Simulation summary

1. LaSH (No. 187): PBEsol D$_{calc}$ 5.412 g cm⁻³, average nearest-neighbour interatomic distance 2.525 Å, length of lattice vector a 3.963 Å, c-axis length 3.880 Å, mean bond length between the La site and its 3 nearest neighbours 2.288 Å
2. Pb$_{4}$Zn$_{2}$Se$_{5}$Te (No. 156): r2SCAN D$_{calc}$ 6.137 g cm⁻³, average nearest-neighbour interatomic distance 2.728 Å, length of lattice vector a 4.149 Å, c-axis length 26.90 Å, mean bond length between the Pb site and its 4 nearest neighbours 3.028 Å
3. Ti5Mo4Ni (P4/mmm): r2SCAN D$_{calc}$ 7.424 g cm⁻³, average nearest-neighbour interatomic distance 2.695 Å, length of lattice vector a 3.132 Å, c-axis length 15.54 Å, mean bond length between the Ni site and its 8 nearest neighbours 2.665 Å
4. Na$_{2}$LiWO$_{3}$Cl$_{3}$ (No. 146): r2SCAN D$_{calc}$ 3.839 g cm⁻³, average nearest-neighbour interatomic distance 2.128 Å, length of lattice vector a 5.945 Å, c-axis length 16.58 Å, mean bond length between the Cl site and its 7 nearest neighbours 2.839 Å
5. cesium copper iridium bromide Cs$_{2}$CuIrBr$_{6}$ (No. 225): r2SCAN D$_{calc}$ 5.765 g cm⁻³, average nearest-neighbour interatomic distance 2.796 Å, length of lattice vector a 10.49 Å, mean bond length between the Br site and its 2 nearest neighbours 2.622 Å
6. Ag3PrBi2 (P-3m1): PBEsol D$_{calc}$ 10.39 g cm⁻³, average nearest-neighbour interatomic distance 2.940 Å, length of lattice vector a 4.709 Å, c-axis length 7.342 Å, first-shell ⟨d⟩ at the Ag site 3.015 Å
7. intermetallic TiW$_{2}$Al$_{6}$ (No. 21): r2SCAN D$_{calc}$ 6.840 g cm⁻³, average nearest-neighbour interatomic distance 2.623 Å, length of lattice vector a 4.884 Å, lattice constant b 8.436 Å, c-axis length 6.804 Å, mean bond length between the Ti site and its 10 nearest neighbours 2.776 Å
8. ordered Hg$_{0.4}$Cd$_{0.6}$S (No. 160): r2SCAN D$_{calc}$ 5.792 g cm⁻³, average nearest-neighbour interatomic distance 2.554 Å, length of lattice vector a 4.181 Å, c-axis length 51.07 Å, mean bond length between the S site and its 4 nearest neighbours 2.558 Å
9. ScGaO3 (R-3): PBEsol D$_{calc}$ 5.017 g cm⁻³, average nearest-neighbour interatomic distance 2.001 Å, length of lattice vector a 5.234 Å, c-axis length 13.62 Å, mean bond length between the Ga site and its 6 nearest neighbours 1.996 Å
10. Ga$_{5}$AlN$_{3}$Sb$_{3}$ (No. 8): PBEsol D$_{calc}$ 6.156 g cm⁻³, average nearest-neighbour interatomic distance 2.208 Å, length of lattice vector a 11.07 Å, lattice constant b 3.164 Å, c-axis length 12.18 Å, conventional unit cell angle β 98.25 deg
11. In$_{4}$S$_{4}$TeSe (No. 8): HSE06+D3 D$_{calc}$ 5.228 g cm⁻³, average nearest-neighbour interatomic distance 2.544 Å, length of lattice vector a 19.14 Å, lattice constant b 3.890 Å, c-axis length 6.795 Å, conventional unit cell angle β 94.52 deg
12. lanthanum nickel ruthenium silicide LaNiRuSi$_{2}$ (No. 129): r2SCAN D$_{calc}$ 6.986 g cm⁻³, average nearest-neighbour interatomic distance 2.537 Å, length of lattice vector a 4.177 Å, c-axis length 9.666 Å, first-shell ⟨d⟩ at the Si site 2.400 Å
13. strontium iron tungsten oxide Sr$_{2}$FeWO$_{6}$ (No. 225): r2SCAN D$_{calc}$ 6.802 g cm⁻³, average nearest-neighbour interatomic distance 2.118 Å, length of lattice vector a 7.931 Å, mean bond length between the Fe site and its 6 nearest neighbours 2.031 Å
14. nickel aluminum sulfide NiAl$_{2}$S$_{4}$ (No. 12): PBEsol (remark: not the ground state; doubtful) D$_{calc}$ 3.619 g cm⁻³, average nearest-neighbour interatomic distance 2.324 Å, length of lattice vector a 12.20 Å, lattice constant b 3.493 Å, c-axis length 5.875 Å, conventional unit cell angle β 117.9 deg
15. In2Al4N3P3 (Cm): r2SCAN D$_{calc}$ 3.970 g cm⁻³, average nearest-neighbour interatomic distance 2.087 Å, length of lattice vector a 13.42 Å, lattice constant b 3.574 Å, c-axis length 8.560 Å, conventional unit cell angle β 105.7 deg
16. palladium nickel silicide Pd$_{2}$NiSi$_{4}$ (No. 166): r2SCAN D$_{calc}$ 6.157 g cm⁻³, average nearest-neighbour interatomic distance 2.394 Å, length of lattice vector a 3.712 Å, c-axis length 26.02 Å, first-shell ⟨d⟩ at the Si site 2.489 Å